- amorphous InGaZnO4 (cooled at 270 K/ps), O atom (bonded to 2 In and 2 Zn; 2.77 Å from the defect) at an O vacancy holding one H (charge -1; as H on metal; the missing O was bonded to 2 In, 1 Ga and 1 Zn; nearest metals Zn at 1.8 Å, In at 1.8 Å, Ga at 1.9 Å, In at 2.7 Å and Ga at 3.3 Å): LAK on r2SCAN geometries (remark: such values missed their lab check; a learned potential made the glass; it may ionize in a larger cell; metals trap two of the electrons, and in HSE06 such forms are almost never as stable as charge +1; includes a lasting rearrangement of the glass) quadrupole coupling C_Q of ¹⁷O -3.66 MHz